Computed values

- pre-perovskite TiPbO$_3$, at 15 GPa: PBEsol computed energy gap 1.58 eV
- trigonal Ge$_9$C$_7$ (P3m1): optB88-vdW (remark: doubtful: it includes the strain energy of another functional's geometry) E$_{form}$ 0.76 eV per atom
- BaIn (Cmcm): PET-OMat-S (machine-learned potential) (remark: doubtful: it relaxed to a cell whose proportions differ from the given one's by over 8%) E$_{form}$ -0.41 eV per atom
- cubic AlAu$_2$Mg (Fm$\bar{3}$m): r²SCAN N(E) within ~0.2 eV of E$_F$ 0.245 states/eV per atom, average Fermi velocity 14.05 10⁵ m/s
- rhombohedral YGdP$_2$ (R$\bar{3}$m), (0001) in-plane biaxial strain of +2.4%, no out-of-plane cell relaxation: PBEsol net magnetization 1.74 μ_B/atom
- tetragonal ZnNiZrSi$_2$ (I$\bar{4}$m2): r²SCAN N(E) within ~0.2 eV of E$_F$ 0.258 states/eV per atom, Hill shear modulus 74.75 GPa, E$_{Hill}$ 193.2 GPa, C$_{11}$ 245.0 GPa, C$_{12}$ 99.31 GPa, C$_{13}$ 112.5 GPa
- trigonal Tl$_2$TaTi$_3$C$_2$ (P3m1), at 4.5 GPa: r²SCAN lattice parameter a 3.129 Å, c 14.07 Å, theoretical density 10.54 g/cc, mean distance to the closest neighbouring atom 2.338 Å, smallest first-neighbour distance of carbon 2.110 Å, longest C bond length in the first coordination shell 2.182 Å
- tetragonal PdCsC$_2$N$_2$Br (I4/mmm): PET-OMAD-S (machine-learned potential) (remark: doubtful: it relaxed to a cell whose proportions differ from the given one's by over 8%) cell volume per atom 24.5 Å³/atom